Simulation summary

compound & symmetry & system & theory & remark & result \\
\hline
ZrAl₃ & #139 & isolated 0.71 nm thick (110) slab, D0₂₃, 5 atomic layers, symmetric Al termination & RPBE on rescaled r2SCAN geometries & not checked against measurements & energy ΔE above the bulk crystal at T = 0 K with Al metal as the reservoir for atoms in excess of stoichiometry 0.358 eV atom⁻¹; excess energy normalised by nominal surface area (T = 0 K, extra atoms referred to aluminum metal) 1.15 J/m^2 \\
Si₀.₅Ge₀.₅(100)-p(2×2) (clean, asymmetric-dimer model) & - & surface Si atom (bonded to Si and 2 Ge, and to Ru of the adsorbate; 0.4 Å below the adsorbate-free surface's top heavy atom) beside intact adsorbed Ru(EtCp)2, surface coverage 0.82 nm⁻² & r2SCAN+rVV10 & one random arrangement of the alloy; partly dissociated, with a bond stretched by over 18% & Si–Si bond length 2.39 angstrom; shortest Si-Ge bond distance 2.46 angstrom; largest bonded Si–Ge distance 2.51 angstrom; substrate–adsorbate bond distance d(Si–Ru) 2.45 angstrom \\
clean Mo(110) & - & one impact of a neutral 50 eV Ar atom, normal incidence, impact line 1.56 Å from one top Mo atom and 1.68 Å from another top Mo atom, slab at 0 K, at peak force on the projectile & r2SCAN molecular dynamics & one trajectory, not a mean & projectile force F_proj 74.9 eV/Å; instantaneous distance of the projectile from the nearest molybdenum atom 1.46 angstrom; depth z of the projectile (z = 0 at the topmost host atom, z > 0 below) 0.86 angstrom; projectile KE 2.17 eV \\
reaction TiCpCl3* → TiCl3* + (Cp)* on Si/Ti-terminated C54-TiSi2(131) (axes a < b < c) & - & - & r2SCAN+rVV10//rev-vdW-DF2 & this method puts whole depositions too far uphill & ΔE_r (each adsorbed species calculated separately) -1.63 eV \\
amorphous Al2O3 with 7.2 OH per nm² & - & C atom (in C16H41N4Ta; bonded to N and 3 C) of reacted Ta(NtBu)(NEt2)3 (turned into C16H41N4Ta (with H2 from the slab, on O)), coverage 0.45 per nm² & r2SCAN+rVV10 & one small patch, and a learned potential made the glass; the surface is metastable, as it has a lower form; other products may be lower & internuclear distance of the carbon-nitrogen bond 1.44 angstrom; d_min(C–C) 1.53 angstrom; largest bonded C–C distance 1.54 angstrom; vertical distance above the highest heavy atom of the adsorbate-free surface 4.2 angstrom \\
a-InZnO (In:Zn = 5:1) & - & O atom (bonded to 3 In and 1 Zn; 3.49 Å from the defect) at interstitial H (charge -1; as H on metal; nearest metals In at 1.8 Å, In at 1.9 Å, In at 3.0 Å, In at 3.5 Å and Zn at 3.6 Å) & r²SCAN & such values missed their lab check; a learned potential made the glass; usually not the lowest form at this charge & oxygen-17 quadrupolar coupling C_Q 2.52 MHz; EFG asymmetry parameter η 0.85 \\
penetration of atomic fluorine into the aluminum-terminated (100) surface of NiAl & - & F coverage 4.5 nm⁻² (3 per cell), least strongly bound atom, lowest-energy adsorption site → lowest-energy subsurface site (depth ≤ 2.15 Å), others stay on the surface & RPBE on rescaled rev-vdW-DF2 geometries & not checked against measurements; metastable, as a structure with another adatom moved lies lower; the saddle leads to a state with another adatom moved & overall energy barrier without zero-point correction 4.66 eV \\
pristine (0001) surface of hexagonal La₂O₃ & - & ordered monolayer of the thiol C18H38S (R-SH → RS* + H*, R = octadecyl, H* on a surface anion), grafting density 3.74 molecules/nm², 2 per simulation cell & rev-vdW-DF2 & not checked against measurements; includes a rearrangement of the surface & monolayer formation energy per molecule from the uncoated substrate and the vapor (negative values favorable) -2.74 eV; grafting energy per unit area from the vapour onto the ungrafted surface (negative = favourable) -10.3 eV/nm² \\
TiO₂ (anatase, 16 f.u.) with Ti partially replaced by 1 Be and 1 W & - & most stable of the configurations tested, unstressed & HSE06 on r2SCAN+rVV10 geometries & the same calculation in r2SCAN+rVV10 missed its lab check; the rutile cell is partly reconstructed; the rutile cell can't hold a distortion that may lower it; these methods wrongly put other TiO2 phases below rutile & total-energy difference (this phase minus rutile) -49.7 meV per formula unit \\
Ru(acac)2(CO)₂* → Ru(acac)(CO)₂* + acac* on Ru(0001) with 7.5 O nm⁻² preadsorbed & - & 1.59 nm² cell, acac: acetylacetonate & r2SCAN+rVV10//rev-vdW-DF2 & the same calculation in rev-vdW-DF2 missed its lab check on clean surfaces' barriers; only an estimate, as no saddle converged & barrier height from the adsorbed reactant to the transition state 0.92 eV \\
Ge–Si oxidation by H₂SO₅(aq) in SiGe modeled as the GeH(OH)₂-SiH₃ cluster & - & 3 extra waters included explicitly, relative to the preassociated etchant at 1 M, multistep oxidation path & LC-ωPBE-D3(BJ)/SMD//B3LYP-D4 & this method missed its lab check & Gibbs energy ΔG of the post-reactive complex relative to the reactants at infinite separation (25 °C) -453.9 kJ mol⁻¹ \\
RhCp(CO)2 adsorbed on Rh(211) precovered with 1.7 (Cp) per nm² & - & A = 1.78 nm² & rev-vdW-DF2 & the layer rearranges into a higher form than its reference, and a lower one may exist; an adsorbate's ring lies on the surface, and has nearly left its metal; the search may have missed a lower arrangement of the layer & nearest-neighbour distance from adsorbate Rh to surface Rh 2.62 angstrom; nearest-neighbour C_ads–Rh_surf distance 1.99 angstrom; maximum Rh-C bond length within the adsorbate 2.38 angstrom; adsorbate Rh–H bond length 1.90 angstrom; adsorbate C–H bond length 1.15 angstrom; longest C-C bond length in the adsorbate 1.49 angstrom \\
amorphous In-Ga-Zn oxide (In:Ga:Zn = 2:3:1) & - & In atom (neighbours O at 2.03, 2.08, 2.09 and 2.20 Å; nearest metal Zn at 3.10 Å; 2.44 Å from the defect) at an O vacancy (charge +2; the missing O was bonded to 1 In, 1 Ga and 1 Zn; nearest metals Zn at 2.3 Å, In at 2.4 Å, Ga at 2.6 Å, In at 3.0 Å and In at 3.2 Å) & LAK on r2SCAN geometries & such values missed their lab check, which had only other elements; a learned potential made the glass; includes a lasting rearrangement of the glass & indium-115 quadrupolar coupling C_Q 654 MHz; EFG asymmetry parameter η 0.28 \\
additional O atom in a-Ta₃₉Al₁₄N₄₇ & - & one supercell, rate-limiting saddle of the lowest-barrier percolating path, Ta at 2.01 and 2.04 Å and Al at 2.19 Å nearby, without ZPE & PBEsol on rescaled r2SCAN geometries & not checked against measurements; a most stable site has a host atom moved to another place, and a lower one may have been missed; an unconverged hop may be higher; for H in metallic glasses such barriers are mostly above the measured ones; a learned potential made the glass & diffusion barrier 2.02 eV \\
Si(100)-(2×1):H (one H per dimer atom) & - & reaction Si-H* + GaMe3 → Si-Me* + GaHMe2 (ligand's swap with surface hydrogen), simulation cell of area 1.18 nm² & transition-state theory on rev-vdW-DF2//r2SCAN+rVV10 & not checked against measurements & log_10 k(300 °C) for barrier crossing by the adsorbed reactant (k in s⁻¹) 1.7; log_10 k(400 °C) for barrier crossing by the adsorbed reactant (k in s⁻¹) 3.1 \\
gaseous SiF(NMe2)2 & - & name: bis(dimethylamido)fluorosilicon & binary-encounter-Bethe (BEB) theory on G0W0 levels//ωB97X-D3(BJ) & not checked against measurements & rate coefficient for ionization by electron impact (Maxwell–Boltzmann distribution, k_BT_e = 2 eV) 7.1e-16 m³/s; rate coefficient for ionization by electron impact (Maxwell–Boltzmann distribution, k_BT_e = 3 eV) 4.7e-15 m³/s; rate coefficient for ionization by electron impact (Maxwell–Boltzmann distribution, k_BT_e = 5 eV) 2.8e-14 m³/s; rate coefficient for ionization by electron impact (Maxwell–Boltzmann distribution, k_BT_e = 10 eV) 1.4e-13 m³/s \\